Computed values

1. MgScGe2 (#38), (001) biaxial strain, ε∥ = +1.6%, ε⊥ = 0: PET-OMAD-S (machine-learned potential) elastic strain energy 5.444 meV per atom, average in-plane stress (tensile positive) 2.786 GPa
2. KNbO3 (#221), -1.5% biaxial strain parallel to (110): DFT-PBE elastic strain energy 7.341 meV per atom, average in-plane stress (tensile positive) -5.707 GPa